{"compound": "Al3Fe2", "space_group": "I4/mmm", "method": "r2SCAN", "net spin moment [μB/atom]": 0.00}
{"compound": "AlCdCuTe3", "space_group": "Cm", "method": "HSE06", "theoretical Eg [eV]": 1.46}
{"compound": "BeOs3Ti4", "space_group": "Im-3m", "system": "(321) facet", "method": "r2SCAN", "γ_surf [J m-2]": 3.09}
{"compound": "MoN2Ti", "space_group": "P-6m2", "method": "r2SCAN", "volume per atom [Å^3/atom]": 9.7}
{"compound": "terbium(III) selenide", "space_group": "Pnma", "method": "HSE06+D3", "formation energy per atom [eV/atom]": -2.24}
{"compound": "CAsON2S2F5", "space_group": "P21/c", "method": "r2SCAN", "D_calc [g cm⁻³]": 2.70, "energy relative to competing phases [meV atom⁻¹]": 174, "cohesive energy per atom [eV/atom]": 3.94}
{"compound": "GaSb3Ti5", "space_group": "P63/mcm", "method": "r2SCAN", "net spin moment [μB/atom]": 0.00}
{"compound": "Ag2F4Ni", "space_group": "Pbam", "method": "HSE06", "theoretical Eg [eV]": 2.69}
{"compound": "As2Fe4Zr", "space_group": "Pnnm", "method": "PBEsol+DMFT at 600 K with a fixed double counting, paramagnetic", "DMFT gap in the paramagnetic phase [eV]": 0.0, "DMFT mass enhancement": 3.40, "Sommerfeld coefficient γ per formula unit from DMFT [mJ/(mol K²)]": 165.8, "largest DMFT instantaneous local moment m_inst along the spin quantisation axis [Bohr magnetons]": 2.22, "largest persistent on-site moment along one axis in the paramagnetic DMFT solution [Bohr magnetons]": 1.60}
{"compound": "HfO3Ra", "space_group": "Pm-3m", "method": "the RPA on the bulk modulus (on r2SCAN's orbitals)", "bulk modulus in the random-phase approximation [GPa]": 172.1}
{"compound": "Nb2Pt3Ru3", "space_group": "Pmmm", "method": "r2SCAN", "theoretical Eg [eV]": 0.00}
{"compound": "Magnéli phase tetravanadium heptoxide", "system": "double counting: fixed, bands: r2scan, kelvin: 600", "method": "r2SCAN+DMFT at 600 K with a fixed double counting, paramagnetic", "DMFT gap in the paramagnetic phase [eV]": 0.0, "largest persistent on-site moment along one axis in the paramagnetic DMFT solution [Bohr magnetons]": 1.79, "largest DMFT instantaneous local moment m_inst along the spin quantisation axis [Bohr magnetons]": 2.09, "measured": "V4O7 (P-1): band gap = 0.15 eV"}
{"compound": "stannite CZGSe", "method": "r2SCAN", "formation energy per atom [eV/atom]": -0.43}
{"compound": "Ba2O4Rh", "space_group": "I4/mmm", "method": "PBEsol+DMFT at 600 K, paramagnetic", "DMFT mass enhancement": 1.56, "Sommerfeld coefficient γ per formula unit from DMFT [mJ/(mol K²)]": 19.6, "largest DMFT instantaneous local moment m_inst along the spin quantisation axis [Bohr magnetons]": 1.37, "largest persistent on-site moment along one axis in the paramagnetic DMFT solution [Bohr magnetons]": 0.45, "DMFT gap in the paramagnetic phase [eV]": 0.0}
{"compound": "N2Sr2Zn", "space_group": "I4/mmm", "method": "AFQMC on cohesion (with the RPA's size correction)", "AFQMC atomization energy per atom [eV/atom]": 3.541, "proportion of the cohesion energy arising from correlation effects [%]": 57}
{"compound": "C16H10N2", "space_group": "P21/c", "method": "G0W0 from r2SCAN", "theoretical difference between the direct and fundamental G0W0 band gaps without excitonic effects [eV]": 0.12}
{"compound": "Co4Fe5Ge", "space_group": "C2/m", "system": "(110) facet", "method": "r2SCAN", "work function [eV]": 4.46}
{"compound": "AlLa2Ni4Si3", "space_group": "P-4m2", "system": "(112) facet, no spin", "method": "r2SCAN", "γ_surf [J m-2]": 1.36}
{"compound": "AsMgPSi", "space_group": "I212121", "method": "derived from diffusion Monte Carlo on cohesion (with LDA's fixed nodes) and from the RPA on formation and cohesion (on r2SCAN's orbitals)", "amount by which the random phase approximation underestimates the cohesive energy [eV/atom]": 0.14}
{"compound": "HfN4Zr2", "space_group": "Cmcm", "method": "HSE06", "theoretical minimum direct band gap [eV]": 0.97}
{"compound": "CeGeTi", "space_group": "I4/mmm", "method": "r2SCAN", "D_calc [g cm⁻³]": 6.30, "energy relative to competing phases [meV atom⁻¹]": -29, "cohesive energy per atom [eV/atom]": 4.90, "DOS(EF) [per eV per atom]": 0.45}
{"compound": "LaO11Ta3Zr", "space_group": "P6322", "system": "(10-10) facet", "method": "r2SCAN", "γ_surf [J m-2]": 1.08}
{"compound": "GaNaTe2", "space_group": "I4/mcm", "method": "HSE06", "theoretical minimum direct band gap [eV]": 1.03}
{"compound": "rock-salt magnesium selenide", "method": "r2SCAN+rVV10", "formation energy per atom [eV/atom]": -1.47, "measured": "formation enthalpy = -272 kJ/mol, or -1.41 eV/atom (NaCl type (B1), 298 K)"}